Simulation summary

- monoclinic ordered Sn0.5Ge0.5Si2N4 (space group Pm): GFN1-xTB (tight binding) calculated band gap 1.68 eV
- (11-20) trigonal Pt3CuAl6 surface (space group P3m1), 8.4 Å film: DFT (PBEsol) calculated band gap 0.00 eV
- ScNbGe, film with its surfaces parallel to the (001) planes, about 7 Å thick (on the ordered crystal's own axes), with Sb for the outermost Sc: HISS+SOC calculated band gap 0.00 eV
- monoclinic ZnCd5Se3TeS2 (space group Pm): r2SCAN meta-GGA calculated band gap 0.84 eV
- orthorhombic La3PAs2 (space group Immm): WC calculated band gap 0.00 eV
- (110) tetragonal Mg5NiZn4 surface (space group P4/mmm), 6.7 Å film: WC calculated band gap 0.00 eV
- tetragonal Ti4Mn3Pd (space group P4/mmm): r2SCAN meta-GGA calculated band gap 0.00 eV
- orthorhombic Mn5Co (space group Cmmm): DFT-LDA calculated band gap 0.00 eV